Calculated properties

With LAK ΔSCF on r2SCAN geometries, we obtain for a Zr atom (bonded to 6 O at 2.08 to 2.40 Å and 1 F at 2.15 Å; bonded to the added F; 2.8 Å into the orthorhombic Hf0.5Zr0.5O2 from the electrode's outer plane that the polarization points towards) at F on O's site (1.1 Å outside the electrode's outer plane that the polarization points towards) in a stack of TiN(111)/Hf<sub>0.5</sub>Zr<sub>0.5</sub>O<sub>2</sub>/TiN(111) heterostructure with an orthorhombic Hf<sub>0.5</sub>Zr<sub>0.5</sub>O<sub>2</sub> layer (remark: atoms' shifts narrowly missed their lab check; one small model of the interface; includes a wider rearrangement of the stack; atoms move off their sites; the stack's own moments are left out; a final state screened by an electron from the metal, up to 1 eV under the poorly screened one; the oxide's binding energies are probably too high) an offset of the solid's Fermi-referenced Zr 3d binding energy from the vacuum-referenced Zr 3d ionization energy of gaseous ZrF<sub>4</sub> of -9.25 eV.
Calculations on a Zr atom (bonded to 6 O at 2.03 to 2.24 Å; 3.5 Å from the defect's centre; 3.2 Å into the orthorhombic Hf0.5Zr0.5O2 from the electrode's outer plane that the polarization points towards) at N on O's site (in the electrode's outer plane that the polarization points towards) in a stack of W(001)/Hf<sub>0.5</sub>Zr<sub>0.5</sub>O<sub>2</sub> (orthorhombic)/W(001) + 6.0 O/nm² with LAK ΔSCF on r2SCAN geometries (remark: atoms' shifts narrowly missed their lab check; one small model of the interface; the stack has a lower, rebuilt form; includes a wider rearrangement of the stack; atoms move off their sites; a final state screened by an electron from the metal, up to 1 eV under the poorly screened one; the oxide's binding energies are probably too high) yield an offset of the solid's Fermi-referenced Zr 3d binding energy from the vacuum-referenced Zr 3d ionization energy of gaseous ZrF<sub>4</sub> of -9.21 eV.